First-principles data

[DFT-LDA] Br4Cl2Cs2KMo (space group I4/mmm): net magnetic moment μ = 0.3 μB per atom
[DFT (PBEsol)] MgMnF4 (space group C2/c), (001) surface, 5.5 Å film: net magnetic moment μ = 0.8 μB per atom
[DFT (r2SCAN)] HfFe6Sn6 (space group P6/mmm), (10-11) surface, 4.1 Å film (remark: not the ground state): net magnetic moment μ = 1.4 μB per atom
[hybrid DFT (HSE06)] CoLa2O6Pt(010) surface (space group P2_1/c), 11.6 Å film: net magnetic moment μ = 0.3 μB per atom
[DFT (r2SCAN)] MnPd6PtRh (space group Cm) (remark: not the ground state): net magnetic moment μ = 0.8 μB per atom
[hybrid DFT (HSE06)] NiMoO4 (space group Cmcm): net magnetic moment μ = 0.3 μB per atom
[DFT (PBEsol)] Pt5Ni7 (space group C2/m), (001) surface, 5.5 Å film: net magnetic moment μ = 0.6 μB per atom
[LDA+U] Nb2O6V (space group C2/m): net magnetic moment μ = 0.3 μB per atom
[DFT (PBEsol)] CoFe(010) surface (space group Cmme), 7.9 Å film: net magnetic moment μ = 2.2 μB per atom
[DFT (r2SCAN)] FeCoPt6 (space group Fm-3m): net magnetic moment μ = 0.9 μB per atom
[DFT (PBEsol)] Co2O6SnTi (space group R3): net magnetic moment μ = 0.6 μB per atom
[SOGGA] Co3Zn(110) surface (space group P4/mmm), 5.3 Å film: net magnetic moment μ = 1.3 μB per atom
[DFT (PBEsol)] AgIn2MnS4 (space group I-42m): net magnetic moment μ = 0.5 μB per atom
[DFT (r2SCAN)] GeVY(100) surface (space group P4/nmm), 5.8 Å film (remark: doubtful): net magnetic moment μ = 0.2 μB per atom
[HSE12s] MnPt3Cu (space group Cmcm), (110) surface, 7.6 Å film (remark: not the ground state): net magnetic moment μ = 1.0 μB per atom
[DFT (r2SCAN)] CoCu2Ni(11-20) surface (space group P3m1), 3.7 Å film: net magnetic moment μ = 0.7 μB per atom
[MGGAC] Fe (space group P6/mmm): net magnetic moment μ = 2.7 μB per atom [expt.: Fe (Im-3m): saturation moment per atom = 2.22 μB (bulk)]
[AM05] Cs2Cu2CrTe4 (space group C2/m): net magnetic moment μ = 0.3 μB per atom
[LDA+SOC] NiO6RuSr (space group P312): net magnetic moment μ = 0.2 μB per atom
[hybrid DFT (HSE06)] GeNiRh2(110) surface (space group Fm-3m), 4.2 Å film (remark: doubtful: the cells may be in different spin or electronic states, so their differences needn't come from the stated change): net magnetic moment μ = 0.5 μB per atom
[DFT (PBEsol)] CoGaMn (space group I4mm): net magnetic moment μ = 1.4 μB per atom
[DFT (r2SCAN)] Co5NiRu(11-20) surface (space group R3m), 5.0 Å film: net magnetic moment μ = 1.5 μB per atom
[DFT (r2SCAN)] FeIr8MnTa6 (space group Immm): net magnetic moment μ = 0.3 μB per atom
[MS1] CoCuP2Sr2(11-20) surface (space group P-6m2), 7.8 Å film: net magnetic moment μ = 0.3 μB per atom
[HSEsol] Ba2O6SbTb(110) surface (space group Fm-3m), 8.9 Å film: net magnetic moment μ = 0.6 μB per atom
[hybrid DFT (HSE06)] Fe2Sb3 (space group R-3c), (10-11) surface, 7.8 Å film: net magnetic moment μ = 1.0 μB per atom
[HISS] FePt2(001) surface (space group I4_1/amd), 23.0 Å film: net magnetic moment μ = 1.3 μB per atom
[DFT (PBEsol)] Cu2MnNi(100) surface (space group I-4m2), 5.4 Å film: net magnetic moment μ = 1.1 μB per atom
[HISS] lacunar spinel GeSe8V4(001) surface (space group F-43m), 5.0 Å film: net magnetic moment μ = 0.6 μB per atom
[HSE03] Mn3Ni5Pt2(110) surface (space group Pmmm), 6.3 Å film: net magnetic moment μ = 1.8 μB per atom
[r2SCAN+rVV10] RbMgCrBr6 (space group P312), (11-20) surface, 10.0 Å film: net magnetic moment μ = 0.3 μB per atom
[DFT (PBEsol)] CCrNNb(11-20) surface (space group R3m), 7.6 Å film: net magnetic moment μ = 0.1 μB per atom